First-principles data

GGA-PBEsol predicts that the band of the rock of CH3 bonded to N (mixed with the antisymmetric N-C stretch of CH3 bonded to N; the 4th highest in wavenumber of 4 such; one mode per cell) at the reacting site after the step SiMe3(NMe2) → SiMe3* + NMe2* on dehydroxylated α-quartz SiO2(0001) with a siloxane-bridge termination (1.4 nm² cell) (remark: not checked against measurements; the product may have lower forms; rough, from few k-points) has an integrated IR absorption intensity per cell, summed over both in-plane polarisations of 2.7 km/mol.